DFT results

Ti on Si's site near the interface of SiO2 on Si0.75Ge0.25(001) strained to Si, z = 1.3 Å into a-SiO$_2$ (z = 0 at interface 1), bonding neighbors: 4 O
functional: HISS
remark: one site in one model; shallow levels aren't counted
stable charge across the gap of Si0.75Ge0.25: 0.00 e